DFT results

DFT-PBE run on hexagonal Ba₂Hf₂P₃Cl₃ (P6̄m2, no. 187) finished: E_f = -1.43 eV/atom
DFT-PBEsol run on trigonal Mg₃CdZn₂S₆ (P3m1, no. 156) finished: E_f = -1.09 eV/atom
DFT (LDA) run on Sr2Mn2O5 (Pbam) (remark: not the ground state; doubtful: it includes the strain energy of another functional's geometry) finished: E_f = -2.73 eV/atom
BLYP run on LuSe (P63/mmc) (remark: doubtful: it includes the strain energy of another functional's geometry) finished: E_f = -1.44 eV/atom
PET-MAD-S 1.6 (machine-learned potential) run on tetragonal Au₂Ag₃Cu₃ (P4mm, no. 99) finished: E_f = 0.00 eV/atom
DFT (LDA) run on Cd3Sn5O8 (Imm2) (remark: doubtful: it includes the strain energy of another functional's geometry) finished: E_f = -1.27 eV/atom
PET-OMat-S (machine-learned potential) run on cubic TiCo₂Be (Fm3̄m, no. 225) finished: E_f = -0.44 eV/atom
DFT (LDA) run on tetragonal CuGa₅Se₈ (P4̄2m, no. 111) (remark: doubtful: it includes the strain energy of another functional's geometry) finished: E_f = -0.52 eV/atom